Simulation summary

## methylated amorphous SiO2 (a model of SiOCH), with 2.8 Si-CH3 and 1.4 OH per nm², reaction O-H* + Mo(C6H6)2 → O-Mo(C6H6)(C6H6·H)*, 1.45 nm² cell
HSE06-D3(BJ)//r2SCAN+rVV10 results
remark: r2SCAN+rVV10 missed its lab check on barriers; a lower path may exist; a structure isn't fully relaxed; one patch of a glass that a learned potential made; the slab may have a lower form
transition-state level, with the zero of energy at the separated reactants: 0.79 eV

## the gas-phase reaction Al(CH3O)(CH3)2 → AlH(CH3)2 + HCHO
CCSD(T)//PBE0-D3(BJ) results
remark: the same calculation in ωB97M-V missed its lab check
ΔH_rxn at 298 K: 224.8 kJ/mol

## vitreous LaAlO3, reaction La-O + H2O → La-OH + H-O of one molecule with one La-O bond, at one 2.5 Å bond picked for a low transition state, with the attacked La bonded to 6 O, and the leaving O to 1 Al and 3 La at angles of 91°, 111° and 141° to the bond
r2SCAN on r2SCAN+rVV10 geometries results
remark: the same calculation in r2SCAN+rVV10 missed its lab check on reaction energies; a learned potential made the glass; other bonds change too; the search is unsure in glasses with a metal; the attacked bond doesn't fully break
product-state energy with the free molecule plus empty glass as the zero of energy (negative = more stable): -1.16 eV

## gas-phase reaction B(CH2tBu)Cl2 → BCl2 + CH2tBu
a collision-limit estimate on PBE0-D3(BJ) results
remark: not checked against measurements
upper-limit estimate of log10(k_∞ / s⁻¹) at T = 200 °C: -25.5
upper-limit estimate of log10(k_∞ / s⁻¹) at T = 300 °C: -17.4
upper-limit estimate of log10(k_∞ / s⁻¹) at T = 400 °C: -11.8